{"formula": "AsO2", "sg": "Pnma", "case": "sheet, 1 layer", "xc": "HSEsol", "calculated lowest direct bandgap [eV]": 5.481}
{"formula": "SnAu2Cs2S4", "sg": "C2/c", "case": "Ga_Sn center, sublattice concentration 1/4", "xc": "mBEEF", "M_tot per cell [Bohr magnetons]": 1.004, "maximum site-projected spin moment [Bohr magnetons]": 0.283}
{"formula": "AlCuFeTi", "sg": "F-43m", "xc": "PET-OMat-S (machine-learned potential)", "G_VRH [GPa]": 55.21, "Hill Young's modulus EH [GPa]": 145.4, "C11 [GPa]": 169.4, "C12 [GPa]": 113.7, "C44 [GPa]": 87.10, "VRH Poisson's ratio": 0.317}
{"formula": "AgFeZr4", "sg": "P4/mcc", "xc": "EAM (force field)", "remark": "doubtful: it relaxed to a cell whose proportions differ from the given one's by over 8%", "G_VRH [GPa]": 21.94, "Hill Young's modulus EH [GPa]": 61.74, "C11 [GPa]": 126.2, "C12 [GPa]": 117.3, "C13 [GPa]": 89.24, "C33 [GPa]": 155.1}
{"formula": "ordered In0.5Al0.5As0.25Sb0.75", "sg": "P1", "case": "(010) face, 8.8 Å thick film", "xc": "HSE12s", "E_vac − E_VBM [eV]": 5.18}
{"formula": "HfZr3Co4", "sg": "Pmmm", "xc": "HSEsol", "density of states N(E) averaged over approximately EF ± 0.4 eV [states/eV per atom]": 0.927}
{"formula": "Sc2SeS", "sg": "R3m", "case": "neutral Sc vacancy (site 2 of 2), 52-atom cell", "xc": "SOGGA", "remark": "doubtful: the average over energy may be far from the value at the Fermi level itself, and can even change the other way", "density of states N(E) averaged over approximately EF ± 0.4 eV [states/eV per atom]": 0.352}
{"formula": "CoLaPoO6", "sg": "P312", "case": "neutral He_i center, 27 atoms per supercell, pure elements as reference", "xc": "r2SCAN+rVV10", "remark": "doubtful: it includes the strain energy of another functional's geometry", "formation energy [eV]": 0.60}
{"formula": "TaAgCu2SSe3", "sg": "Cm", "xc": "HSE06", "mh* (harmonic average over directions) [mₑ]": 0.663}
{"formula": "TiLiRb2Cl6", "sg": "P-3m1", "case": "(10-10) face, 18.1 Å thick film", "xc": "MACE-MPA-0 (machine-learned potential)", "surface energy γ [J m⁻²]": 0.11}
{"formula": "Pb2CdS2Se", "sg": "P1", "case": "(010) surface, 8.4 Å film", "xc": "HSE06", "calculated lowest direct bandgap [eV]": 1.855}
{"formula": "GaIrFe", "sg": "P-62m", "xc": "PET-OMat-S (machine-learned potential)", "volume per atom [Å³/atom]": 14.2}